Calculated properties

GeSnS3Te (space group No. 156) (-1% isotropic strain within the (0001) plane) was studied in TM, where its calculated band gap equals 0.00 eV.
Within M11, AlPS4 (space group No. 82) (-1% isotropic strain within the (001) plane) is found to have a calculated band gap of 8.30 eV.